{"formula": "ZnSiO₃", "sg": "R32", "case": "+4.5% strain along [112̄0], no Poisson relaxation", "xc": "GGA-PBE", "hole eff. mass (directional harmonic avg.) [m_0]": 1.281}
{"formula": "GeSiO4", "sg": "Cm", "case": "-3% biaxial strain in the (100) plane, other dimensions held", "xc": "GGA-PBE", "remark": "doubtful", "hole eff. mass (directional harmonic avg.) [m_0]": 4.965}
{"formula": "BaFe₂ZrO₆", "sg": "R3", "xc": "GGA-PBE", "hole eff. mass (directional harmonic avg.) [m_0]": 2.294, "highest spin magnetic moment among all atomic sites [μB]": 3.727}
{"formula": "Cs₂Sn₂Cl₃Br₃", "sg": "Pmm2", "case": "(001) biaxial strain, ε∥ = +2.4%, ε⊥ = 0", "xc": "r²SCAN", "hole eff. mass (directional harmonic avg.) [m_0]": 0.188, "energy relative to the unstrained structure [meV/atom]": 4.530, "mean biaxial stress (tension positive) [GPa]": 0.736}